DFT results

RPBE run on orthorhombic NiGeTe [Pca2₁], pH: 0 finished: electrosorption potential of H in RPBE = -0.50 V, electrosorption valency of H (RPBE) = 1